Simulation summary

formula  symmetry  case  functional  density of states within about 0.4 eV of the Fermi energy [states/eV per atom]
Mg4In4Sn  I4/mmm  neutral Mg interstitial, 27-atom cell  HSE12s  0.339